cuprite Cu2O by HSE06 hybrid DFT → computed Eg (direct) 2.046 eV; vs lab value: band gap 2.2 eV (0 K)
Mo3Nb3C4 (P4mm), -1.6% (001) biaxial strain by r2SCAN meta-GGA → out-of-plane strain ε⊥ for the (001) orientation 1.026 %